With HSE06, we obtain for BaBe2CoF8 (C2/m) a calculated bandgap energy of 5.21 eV.
Calculations on Bi2CdCaK2 (Ibam, no. 72) with HSE06 yield a calculated bandgap energy of 0.97 eV.
Calculations on La2NS (C2/m, no. 12) with r²SCAN yield a calculated bandgap energy of 0.00 eV.
In experiments on TlSbSe2 (monoclinic, P21), the band gap is 0.82 eV (single crystal). Calculations on TlSbSe2 (P21/m) with HSE06 yield a calculated bandgap energy of 0.98 eV.
With r2SCAN+rVV10, we obtain for RbCrP2Se2S5 (C2) a calculated bandgap energy of 2.00 eV.
Calculations on CeAsTe (I4/mmm, no. 139) with HSE06 yield a calculated bandgap energy of 0.00 eV.
Calculations on Bi3RbO4Cl2 (Amm2, no. 38) with HSE06 yield a calculated bandgap energy of 3.56 eV.
With r²SCAN, we obtain for Sc4MgRu5 (P4/mmm) a calculated bandgap energy of 0.00 eV.
With HSE06, we obtain for InMgCl3 (Pnma, no. 62) a calculated bandgap energy of 2.69 eV.
Calculations on ScYI4 (P2/m, no. 10) with HSE06 yield a calculated bandgap energy of 0.00 eV.
In the lab, MgCl2 (R-3m) shows a band gap of 9.2 eV. With HSE06, we obtain for CdI2-type MgCl2 a calculated bandgap energy of 6.95 eV.
Calculations on PdSrGe2 (Cmcm, no. 63) with r²SCAN yield a calculated bandgap energy of 0.00 eV.
Calculations on Hg3MgTe4 (Pmn21, no. 31) with HSE06 yield a calculated bandgap energy of 0.83 eV.
With HSE06, we obtain for RhNiO4 (Cmmm, no. 65) a calculated bandgap energy of 0.00 eV.
Experimentally, LaF3 (P-3c1) has a band gap of 10.0 eV (approximate). Calculations on LaF3 (P-3c1) with HSE06 yield a calculated bandgap energy of 9.78 eV.
Calculations on BeHg4Se5 (I-4, no. 82) with GW (G₀W₀@HSE06) yield a calculated bandgap energy of 0.84 eV.